Q: What does HSE06 give for the (010) surface of Ca2MnO4 (Pbam) (13.9 Å film)?
A: The ionization energy is 5.49 eV.

Task: estimate the HISS result for the (100) surface of Sn2Si5 (C2/m) (16.4 Å film, hydrogen-capped).
Answer: ionization energy 4.96 eV

Q: What does HSE06 give for the (100) surface of Ba2TiSe4 (I4/mmm) (12.3 Å film) (remark: doubtful: the cell's symmetry or starting geometry may have kept it from a lower structure)?
A: The ionization energy is 4.64 eV.

Q: What does r2SCAN+D3(BJ) give for an ultrathin sheet of ThSe2Cl2 (C2/m) (3-layer)?
A: The ionization energy is 6.01 eV.